perfect crystal of bcc Mo, mode I loading normal to (321) at 0 K, fixed cross-section, no shear, slip suppressed by the minimum cell size, tension positive / PBEsol / normal stress (at 33.75% strain) 45.5 GPa / normal stress (at 34.5% strain) 45.5 GPa / normal stress (at 36% strain) 45.4 GPa / normal stress (at 39% strain) 44.9 GPa / normal stress (at 42% strain) 44.1 GPa